DFT (r2SCAN) run on Ga_Hf defect near the interface between amorphous HfO2 and the amorphous InGaZn4O7 beneath it, distance to interface 2 = 2.1 Å, in a-HfO2, O coordination number 8 (remark: one site in one model; the glass itself may hold the carrier; involves a charge at which the stack's own anions bond to each other; the same calculation in HSE06 missed its lab check) finished: transition level above valence band of amorphous InGaZn4O7 (+2/+1) = 0.25 eV, transition level above valence band of amorphous InGaZn4O7 (+1/-1) = 0.92 eV
TASK run on N_O defect near the interface between amorphous Al2O3 and the amorphous InGaZn4O7 beneath it, 0.3 Å deep in the a-Al2O3 layer measured from interface 1, bonded to 1 Al, 1 Ga and 2 Zn (remark: one site in one model; one charge is only metastable; the glass itself may hold the carrier; includes a wider rearrangement of the stack; not converged with the cell's size; the same calculation in HSE06 missed its lab check) finished: transition level above valence band of amorphous InGaZn4O7 (+3/+2) = -0.13 eV